DFT results

Calculations on the gas-phase dissociation ScEtCl2 → ScEtCl + Cl with CCSD(T)//ωB97X-D3(BJ) (remark: not checked against measurements) yield a bond dissociation energy at 0 K of 5.51 eV.
With DFT (r2SCAN), we obtain for an O vacancy near the interface of amorphous HfO2 on amorphous InGaZn4O7 (4.0 Å into the amorphous InGaZn4O7 from interface 1, at a site bonded to 1 In + 3 Zn) (remark: one site in one model; shallow levels aren't counted; a nearby site is lower; a lower state of another sort isn't counted; a lower structure may be missing) a stable charge across the gap of amorphous InGaZn4O7 of 2 e.
Calculations on the gas-phase dissociative ionization e⁻ + Rh(C5Me5)(C2H4) → Rh(C2H4) + C5Me5⁺ + 2 e⁻ with B2GP-PLYP-D3(BJ)//ωB97X-D3(BJ) (remark: not checked against measurements) yield a thermochemical threshold energy at 0 K of 10.39 eV.
With hybrid DFT (HSE06), we obtain for an O vacancy in amorphous Ga2O3 (180-atom sample no. 7, Fermi level at the conduction band minimum, against ½O2) (remark: a learned potential made the glass; not checked against measurements; corrected for the glass's own relaxation) a lowest formation energy plus long-range migration barrier (charge +2) of 4.74 eV.
With ωB97M-V//ωB97X-D3(BJ), we obtain for the gas-phase ion-pair formation e⁻ + Rh(CO)(CNMe) → Rh(CO)⁺ + CNMe⁻ (as loosely held pieces) + e⁻ (CNMe: methyl isocyanide) (remark: not checked against measurements) a thermochemical threshold energy at 0 K of 9.57 eV.
Calculations on the gas-phase dissociation Hf(NMe2)2(OH) → Hf(NMe2)2 + OH with B2GP-PLYP-D3(BJ)//ωB97X-D3(BJ) (remark: not checked against measurements) yield a bond dissociation energy at 0 K of 5.44 eV.
Calculations on the etch step (*Ge)SiCl3 + *Ge-Cl → *Ge-*Ge + SiCl4(g), where the two that stay were already bonded before the step (SiCl4 leaving, with a neighbour's Cl; once the site has reacted with 2 HCl) on Si0.5Ge0.5(100)-(2×1), with one Cl on each dimer atom (at the Si that starts bonded to Cl at 2.03, Cl at 2.03, Cl at 2.04 and Ge at 2.43 Å, whose 2.43 Å bond breaks, 1.22 nm² cell) with r2SCAN+rVV10 (remark: this method missed its lab check on barriers; includes the strain of a crowded layer; may include the relief of strain in an etched pit; one random arrangement of the alloy) yield a reverse barrier (from the adsorbed products) of 0.92 eV.
With HSE06 ΔSCF on r2SCAN+rVV10 geometries, we obtain for a Ta atom (in C10H31N5Ta; bonded to 5 N, and to O of the surface) of reacted Ta(NMe2)5 (turned into C10H31N5Ta (with H from the slab, on Hf and O)) on OH-terminated m-HfO2(-111) (terminal OH: 2.3 nm⁻², bridging OH: 2.3 nm⁻²) (surface concentration Γ = 0.76 nm⁻²) (remark: its lab check passed, but had no case like this; its calibration, in a metal, may not carry over; other products may be lower; less sure for a transition metal in a compound) a core-level Ta 4f7/2 binding energy (from the vacuum level of the adsorbate-free surface, calibrated to one measured line) of 29.53 eV.
Calculations on a C atom (in C3H9GeO3; bonded to 3 H and O; one of 3 alike) of reacted Ge(OMe)4 (split into C3H9GeO3 (on Cu) and CH3O (on Cu)) on bare Cu(111) (coverage 1.14 per nm²) with r2SCAN ΔSCF on r2SCAN+rVV10 geometries (remark: its lab check passed, but had no case like this; other products may be lower; the hole is probably overscreened in this small cell; a charge-transfer final state, so the main line may lie higher) yield a core-level C 1s binding energy (from the Fermi level, calibrated to one measured line) of 286.47 eV.
With B2GP-PLYP-D3(BJ)//ωB97X-D3(BJ), we obtain for cleavage of the ZnCl–OCH2CF3 bond in gas-phase ZnCl(OCH2CF3) (remark: not checked against measurements) a bond dissociation energy at 0 K of 3.76 eV.
Calculations on interstitial carbon (C_i) in alpha-quartz silicon dioxide (P3_221, trigonal) (charge -1, spin 1/2, about C1 symmetry, nucleus: C with 1 O at 1.33 Å and 2 Si at 1.81 Å, part of the defect and with the most spin) with r2SCAN on HSE06 geometries yield a net spin on the atom (in its Voronoi cell) of 0.614 electrons.
With rev-vdW-DF2, we obtain for the reaction CH2NH* → CHNH* + H* on Si-terminated TiSi(210) (axes b < c < a) (remark: this method missed its lab check) an activation barrier from the adsorbed reactant of 0.66 eV and an energy of the transition state relative to the gas-phase reactant of -1.04 eV.